First-principles data

Rb₂(AsF₆)Br (space group C2/m, No. 12) | DFT (r2SCAN) | 4p orbital population per Br atom (occupied states): 5.8 | Br 4p-band center vs. VBM (occupied states): -0.18 eV | 2p orbital population per F atom (occupied states): 5.6 | F 2p-band center vs. VBM (occupied states): -5.00 eV
Zr₃Rh₇Si₄ (space group C2/m, No. 12) | DFT (r2SCAN) | density of states at the Fermi level: 0.47 per eV per atom